Computed values

Formula, Symmetry, Case, experiment, Theory, CBM effective mass [m_0]
TiSiC₂, "P6₃mc, #186", -, -, GLLB-SC, 0.47
ordered AlAs₀.₅Sb₀.₅, "P4̄m2, #115", -, -, r2SCAN+D3(BJ), 0.19
SiO2, P6222, "+3% biaxial strain in the (10-10) plane, other dimensions held", "SiO2 (amorphous): electron mass 0.5 m_e (film, tunnelling effective mass, thermally grown thin oxide, Fowler-Nordheim tunnelling)", DFT (PBEsol), 0.51
m-ZrO₂, -, -, -, WC, 1.31
WSeTe, "Cm, #8", "(001) biaxial strain, ε_∥ = +1.6%, ε_⊥ = 0", -, rVV10, 0.55
InAl2As2Sb, Cm, -, -, WC, 0.05
GeSiS4, I-4, -1% biaxial strain in the (001) plane, -, DFT (PBEsol), 0.73
Ga2AlPAs2, Imm2, +0.5% biaxial strain in the (001) plane, -, mBJ, 0.13
MgPb₂S₂Se, "Imm2, #44", -, -, optB86b-vdW, 0.24
ordered Mg₀.₂Cd₀.₈O, "I4̄, #82", -, -, RPBE, 0.11
Pb₃HfTi₂O₉, "Cmmm, #65", -, -, DFT (PBEsol), 0.71
Sc5InN6, Cmmm, "+2% biaxial strain in the (100) plane, other dimensions held", -, DFT (PBE), 0.29